Calculated properties

Cs₄Mg₂PbSn [Amm2] was studied in HSE, where its calculated bandgap equals 0.52 eV. Within HSE, C₁₆H₂₀N₂OS [P1̄] is found to have a calculated bandgap of 4.07 eV. NaBa₃Y₃Si₆O₂₀ [Ama2] was studied in HSE, where its calculated bandgap equals 6.48 eV. Fr2TlAlCl6 [Fm-3m] was studied in HSE, where its calculated bandgap equals 4.63 eV. Within HSE, Rb2Pt(H2O2)(CN)4 [C2/c] is found to have a calculated bandgap of 2.59 eV. Ba₅Hf₂N₆ [P1̄] was studied in HSE, where its calculated bandgap equals 2.40 eV. Sc₂CrC₃ [Pbam] was studied in HSE, where its calculated bandgap equals 0.00 eV. Within r²SCAN+rVV10, Rb₂CeCl₄F₂ [C2/m] is found to have a calculated bandgap of 1.87 eV. Within HSE, perovskite sodium nickel fluoride is found to have a calculated bandgap of 6.27 eV. CoMnIO₆ [P3̄1c] was studied in r²SCAN+U, where its calculated bandgap equals 2.40 eV. Within HSE, hydrogen chloride phase III is found to have a calculated bandgap of 7.27 eV. magnesium dimolybdate (MgMo₂O₇) [P2₁/c] was studied in GW (G0W0 from r²SCAN), where its calculated bandgap equals 6.38 eV. Within HSE, Li₆O(PO₄)Br [F4̄3m] is found to have a calculated bandgap of 7.06 eV. Within HSE, ordered YNi₂Sb₀.₅As₁.₅ [P4̄m2] is found to have a calculated bandgap of 0.00 eV. corundum-type cobaltic oxide was studied in HSE, where its calculated bandgap equals 3.64 eV. When Co2O3 (phase not stated) is measured, the band gap is 1.8 eV (approximate value). Nb2VAu2 [I4/mmm] was studied in r²SCAN, where its calculated bandgap equals 0.00 eV. Within r²SCAN+rVV10, RaAcAgTe₃ [Cmcm] is found to have a calculated bandgap of 1.55 eV. Sc5Pt3 [P4/ncc] was studied in r²SCAN, where its calculated bandgap equals 0.00 eV. C₁₉H₁₆N₂OS [P1] was studied in HSE, where its calculated bandgap equals 2.82 eV. YSn₄ [Imma] was studied in r²SCAN, where its calculated bandgap equals 0.00 eV. Within r²SCAN, Rb2Mg(TeO3)2 [R-3m] is found to have a calculated bandgap of 4.33 eV. Within r²SCAN, Hf4Co5Zn [P4/mmm] is found to have a calculated bandgap of 0.00 eV. Within HSE, ScCo₄Ag [F4̄3m] is found to have a calculated bandgap of 0.00 eV. TiPd₄In₃ [P4/mmm] was studied in r²SCAN, where its calculated bandgap equals 0.00 eV.